crystal, space group, case, theory, remark, "avg. 1NN radial relaxation around the defect (+ outward, − inward) [angstrom]", largest displacement of a host atom [angstrom]
InSbNi2O6, R3, "neutral Sb-on-In antisite defect (Sb_In), 40-atom simulation cell", PBE, not the ground state, 0.040, 0.047